Calculated properties

O-covered Mo(110) (0.50 ML, threefold sites, 2×1), surface Mo atom (bonded to 2 O and 10 Mo, and to S of the adsorbate; 1.1 Å below the adsorbate-free surface's top heavy atom) beside reacted EtSH (split into C2H5S (on Mo) and H (on Mo)), at a coverage of 0.89/nm² | r2SCAN on r2SCAN+rVV10 geometries (remark: other products may be lower) | Bader charge of Mo (ground state): 0.74 e | Bader charge of Mo (with the core hole, counting its charge): 0.27 e